compound & space group & system & theory & mean outward shift of the defect site's first shell of neighbours [Å] & largest shift of a host atom [Å] \\
\hline
ordered CdSn0.5Si0.5As2 & I-42m & V_Si^{0} center, cell size N_atoms = 32 & r2SCAN & -0.348 & 0.379 \\